Computed values

Compound & Symmetry & System & Method & Remark & Electron band mass [m_0] & measured \\
\hline
Sn3Si2GeN8 & Cm & at 2.5 GPa & hybrid DFT (HSE06) & - & 0.28 & - \\
copper cadmium indium selenide Cu₂CdIn₂Se₅ & Cm & - & hybrid DFT (HSE06) & - & 0.08 & - \\
copper aluminum sulfide & P4₂/m & - & DFT (PBEsol) & - & 0.57 & CuAlS2 (I-42d): electron mass 0.12 m_e (single crystal, exciton reflectivity analysis) \\
wolframite-type MgWO4 & P2/c & -0.5% biaxial strain in the (001) plane & DFT-LDA & - & 2.31 & - \\
Ba2BiCl & R-3m & - & DFT (r2SCAN) & - & 0.43 & - \\
YAgSSe & P2₁ & P = 2 GPa & DFT (PBEsol) & - & 0.43 & - \\
C₃Cl₃N₃ & C2/c & P = 2 GPa & r²SCAN+D3(BJ) & - & 2.17 & - \\
Na₂LiPSe₄ & I4̄ & - & mBJ & - & 0.79 & - \\
CdIn₂GeP₄ & I4̄2m & - & TM & - & 0.08 & - \\
cadmium aluminate & P2₁/m & (001) biaxial strain, ε = +2% & DFT (PBEsol) & - & 0.33 & - \\
mercuric selenide & P3₂21 & ε_[11̄00] = +0.8%, uniaxial & hybrid DFT (HSE06) & doubtful: two programs disagree under PBEsol & 0.52 & unstrained HgSe (zinc blende, F-43m): electron mass 0.03 m_e \\
Na2SiMoN4 & I-4 & +3% biaxial strain in the (001) plane & hybrid DFT (HSE06) & - & 0.98 & - \\
Pb₃CdSe₂Te₂ & R3̄m & (112̄0) biaxial strain, ε = +1.5% & DFT (PBEsol) & - & 0.15 & - \\
silver bismuth oxide AgBi₃O₆ & P2/m & - & DFT (r2SCAN) & doubtful & 2.38 & - \\
Sc₂GeTe₄ & Fd3̄m & - & DFT (r2SCAN) & - & 0.40 & - \\
ZnSnAsP & I2₁2₁2₁ & ε_[100] = +3.6%, uniaxial & DFT (r2SCAN) & - & 0.05 & - \\